Computed values

According to GGA-PBEsol, the (021) surface of orthorhombic Sr7In3N2 [Cmmm] has a surface formation energy of 0.59 J/m2.

At the r2SCAN, for the best-conducting or the mean polarisation level, tetragonal Ga8Se [I4/mmm] shows an energy of the first plasmon for the polarisation of highest conductivity or averaged over polarisations of 13.91 eV.

At the r2SCAN+U, with HSE06's ε∞ level, low-temperature orthorhombic La2NiO4 shows a total (electronic + ionic) dielectric constant of 30.5.

At the r²SCAN level, rhombohedral SrCa2(PO4)2 [R-3m] shows a bulk modulus of 106 GPa.

According to Boltzmann equation in r2SCAN, triclinic Fe5(PO4)4 [P-1] has a r2SCAN coherence fraction κ_C/(κ_P + κ_C) at 300 K of 18.67 % and a mode-averaged phonon linewidth normalized by frequency at 300 K with the r2SCAN meta-GGA of 3.3 %.

According to r²SCAN, the (013) surface of LiSrIn4 [Immm] has a WF of 3.27 eV.

According to a fit to the RPA's screening (on r2SCAN's bands), monoclinic Cu2SiSe3 [Cc] has a screening parameter of 1.25 Å⁻¹.

According to r²SCAN, B2 MgRh has a ρ of 7.17 g/cc, an energy relative to competing phases of -62 meV per atom, a cohesive energy (E_coh) of 4.04 eV atom⁻¹ and a total density of states (TDOS) at E_F of 0.45 per eV per atom.

According to r²SCAN, triclinic Sr6Nb2O11 [P1] has a ρ of 5.03 g/cc, an energy relative to competing phases of -7 meV per atom and a cohesive energy (E_coh) of 6.03 eV atom⁻¹.

According to r²SCAN, monoclinic Sc6AsSe5 [C2/m] has an enthalpy of formation of -1.80 eV atom⁻¹.

At the r²SCAN level, the (112) surface of tetragonal La2ZnSb4 [P-4m2] shows a WF of 4.08 eV.

According to Boltzmann equation in r2SCAN+rVV10, rhombohedral CrSiS3 [R-3] (remark: without scattering by spins) has a lattice thermal conductivity anisotropy κ_max/κ_min at 300 K (dispersion-corrected r2SCAN) of 16.0, a r2SCAN BTE phonon thermal conductivity κ_ph in the direction of poorest heat conduction at 300 K of 2.96 W m⁻¹ K⁻¹ and an average κ_L at 300 K (BTE, r2SCAN) of 32.47 W m⁻¹ K⁻¹.

At the r²SCAN level, the (30-31) surface of hexagonal NaPt3Ga2 [P6/mmm] shows a WF of 4.28 eV.

At the r2SCAN+rVV10 level, the (120) surface of orthorhombic Nb3Mo3AlSn [Pmm2] shows a surface formation energy of 2.77 J/m2.

According to r²SCAN, tetragonal Zr4NiZn [I422] has a net magnetization of 0.00 μB per atom.

According to r²SCAN, cubic DyCd [Pm-3m] has an enthalpy of formation of -0.39 eV atom⁻¹.

At the r²SCAN level, monoclinic In2Te2Se [Cc] shows a net magnetization of 0.00 μB per atom.

At the AMSET (on r2SCAN's bands) level, 6H-perovskite Ba3MgSb2O9 (wavelength: 213, thickness: 1200, diameter: 40, bias: 3, gap: HSE06, bands: semilocal, electron mobility: 200) (remark: with an input set by hand) shows a hole drift mobility in the photodiode of 3.5 cm²/Vs.

At the r²SCAN level, the (010) surface of orthorhombic Cd3BeS4 [Pmn21] shows an ionization energy of 6.27 eV.

According to rev-vdW-DF2, triclinic ZnInCl3 [P1] has an enthalpy of formation of -1.16 eV atom⁻¹.

At the r²SCAN level, hexagonal CaLaPt8B2 [P6/mmm] shows a net magnetization of 0.00 μB per atom.

At the r²SCAN level, hexagonal MgHfB4 [P6/mmm] shows a V/N of 9.8 Å^3/atom.

According to r²SCAN, the (100) surface of orthorhombic Er5Pt2Tl4 [Pbam] has a surface formation energy of 1.12 J/m2.

According to AMSET without the carriers' screening of phonons (r2SCAN's bands fitted to HSE06's, with spin-orbit coupling), hexagonal antiperovskite Ba3SbN [P63/mmc] has a fraction of hole scattering due to polar phonons in the pure crystal at 600 K of 99 %, an AMSET peak σS² along the most favorable axis divided by σS² along the least favorable axis at equal p-type doping and 600 K of 1.5, a peak thermoelectric power factor (PF) for holes along the most favorable axis calculated with AMSET at 600 K of 4.4 μW/(cm K²), a σ (p = 10¹⁹ cm⁻³, 600 K, AMSET) of 32 S/cm and an AMSET carrier mobility at a p-type doping level of 10¹⁹ cm⁻³ and T = 600 K of 20 cm²/Vs.